Computed values

DFT-PBE gives Mn2Ir2SnSi (Pmn21) (+2% biaxial strain in the (001) plane) a longest distance from Sn to its first shell of neighbours of 2.946 Å and a strain normal to the (001) plane of -1.908 %.
DFT-r2SCAN gives SnSi₁₁ (C222) (+1.6% biaxial strain in the (001) plane) a longest distance from Sn to its first shell of neighbours of 2.818 Å and a strain normal to the (001) plane of -1.107 %.
DFT-r2SCAN gives Si4GeSn3 (Cm) (-3% biaxial strain in the (001) plane) a longest distance from Sn to its first shell of neighbours of 2.698 Å and a strain normal to the (001) plane of 2.356 %.
DFT-PBEsol gives K₂BaSnO₄ (C2/m) (+2.4% biaxial strain in the (100) plane) a longest distance from Sn to its first shell of neighbours of 2.260 Å and a strain normal to the (100) plane of -1.015 %.
DFT-PBEsol gives eta-AuSn4 (Ccce) (-1.5% biaxial strain in the (001) plane) a longest distance from Sn to its first shell of neighbours of 3.006 Å and a strain normal to the (001) plane of 1.403 %.
DFT-PBEsol predicts that Ag₂NiSn (Pm) (+1.5% biaxial strain in the (001) plane) has a longest distance from Sn to its first shell of neighbours of 3.052 Å and a strain normal to the (001) plane of -1.734 %.
PBE+D3(BJ) gives PbTiCSn (Pmm2) (at 3 GPa) a longest distance from Sn to its first shell of neighbours of 2.131 Å and a change in volume of -3.978 %.
rVV10 gives ordered SnS₀.₅Se₀.₅ (Amm2) (at 2 GPa) a longest distance from Sn to its first shell of neighbours of 2.984 Å and a change in volume of -4.927 %.